First-principles data

CaAu2ZnGa2 (P-3m1); DFT-r2SCAN; ΔHf -0.47 eV atom⁻¹
MnCu3Zn12 (P4/mmm); DFT-r2SCAN; ΔHf -0.06 eV atom⁻¹
Bi2MgCrO6 (P-1); r²SCAN+U; ΔHf -1.88 eV atom⁻¹
CsEr2Ag3Te5 (Cmcm); r²SCAN+rVV10; ΔHf -1.02 eV atom⁻¹
BaIr2GaSn (P4/nmm); DFT-r2SCAN; ΔHf -0.50 eV atom⁻¹
Pd3In2 (P6_3/mmc); DFT-r2SCAN; ΔHf -0.56 eV atom⁻¹
BaZn2In9 (P6/mmm); DFT-r2SCAN; ΔHf -0.11 eV atom⁻¹
BaTiCuAs2 (I-4m2); DFT-r2SCAN; ΔHf -0.97 eV atom⁻¹
RbCuMnBr6 (C2); r²SCAN+U+rVV10; ΔHf -0.94 eV atom⁻¹
Ba3Pd9SbP2 (P-3m1); DFT-r2SCAN; ΔHf -0.69 eV atom⁻¹
CsRb2LiBr4 (Cmcm); r²SCAN+rVV10; ΔHf -1.91 eV atom⁻¹
BaSrZnTe3 (Pnma); r²SCAN+rVV10; ΔHf -1.52 eV atom⁻¹
KLaI4 (P2/m); r²SCAN+rVV10; ΔHf -1.68 eV atom⁻¹
Mg5Ir (C2/m); DFT-r2SCAN; ΔHf -0.18 eV atom⁻¹
K11LiMn4O16 (I-42m); r²SCAN+U; ΔHf -1.83 eV atom⁻¹
BaIr2In5 (Immm); DFT-r2SCAN; ΔHf -0.43 eV atom⁻¹